Simulation summary

Q: What does r²SCAN+rVV10 give for a 5L MoSe2 stack with AbA BcB CaC BcB CaC stacking (sites lettered from the bottom, anions in capitals) (remark: not checked against measurements)?
A: The interlayer E_bind (per interface) is 21.73 meV/Å^2.

Q: What does optB86b-vdW give for a stack of MoSe2, WSe2 and WSe2 (bottom to top) in AbA CaC BcB stacking (sites lettered from the bottom, anions in capitals, strained to a common lattice) (remark: not checked against measurements; sensitive to the choice of valence shells)?
A: The interlayer E_bind (per interface) is 24.80 meV/Å^2.

Task: estimate the optB86b-vdW result for a 5-layer WSe2 slab with the stacking sequence AbA-BaB-AcA-BaB-AbA (sites lettered from the bottom, anions in capitals) (remark: not checked against measurements; sensitive to the choice of valence shells).
Answer: interlayer E_bind (per interface) 25.13 meV/Å^2

Q: What does rev-vdW-DF2 give for the AcBbA BcCaB → AcBbA CaAbC slide of an α-In2Se3-type In2S3 bilayer, upper layer fourfold side down, lower fourfold side up (at +4% biaxial strain, sites lettered from the bottom, anions in capitals) (remark: not checked against measurements; this method probably binds layers somewhat too strongly)?
A: The interlayer binding energy is 15.95 meV/Å^2.

Task: estimate the rev-vdW-DF2 result for the SnSSe-on-ZrS2 bilayer, with the SnSSe layer ordered Se-Sn-S upward, going from AbC AbC to AbC BcA stacking by sliding (sites lettered from the bottom, anions in capitals, strained to a common lattice) (remark: not checked against measurements; sensitive to the choice of valence shells).
Answer: interlayer binding energy for AbC AbC stacking 18.44 meV/Å^2, sliding barrier out of AbC AbC stacking 22.12 meV per unit cell, areal sliding energy barrier out of AbC AbC stacking 1.860 meV/Å^2, energy barrier for sliding out of AbC BcA stacking 4.86 meV per unit cell and peak interlayer shear stress out of AbC AbC stacking 356 MPa

Q: What does optB86b-vdW give for a bilayer of MoSiGeN4 (N-Ge-N-Mo-N-Si-N from the bottom) on WSi2N4 sliding from AbBcBbA BcCaCcB to AbBcBbA CaAbAaC stacking (sites lettered from the bottom, anions in capitals, strained to a common lattice) (remark: not checked against measurements; this method probably binds layers somewhat too strongly)?
A: The interlayer binding energy (in AbBcBbA BcCaCcB stacking) is 26.78 meV/Å², the sliding barrier (out of AbBcBbA BcCaCcB stacking) is 14.79 meV per unit cell, the sliding barrier per area (out of AbBcBbA BcCaCcB stacking) is 1.989 meV/Å² and the sliding barrier (out of AbBcBbA CaAbAaC stacking) is 9.90 meV per unit cell.

Q: What does optB86b-vdW give for monolayer MoS2 sandwiched between two WS2 monolayers in the AbA BaB AbA configuration (sites lettered from the bottom, anions in capitals, strained to a common lattice) (remark: not checked against measurements; this method probably binds layers somewhat too strongly)?
A: The interlayer E_bind (per interface) is 25.35 meV/Å^2.

Q: What does rev-vdW-DF2 give for a stack of 6 MoS2 monolayers in AbA CaC AbA BcB AbA BcB order (sites lettered from the bottom, anions in capitals) (remark: not checked against measurements; this method probably binds layers somewhat too strongly)?
A: The interlayer E_bind (per interface) is 22.66 meV/Å^2.